Si at the Σ11 (332)[1-10] symmetric tilt grain boundary in bcc Mo, one solute atom per 0.93 nm² by PBEsol (remark: the same calculation in r2SCAN missed its lab check) => segregation energy from a substitutional site in bulk Mo (negative if bound) (most stable site) -0.51 eV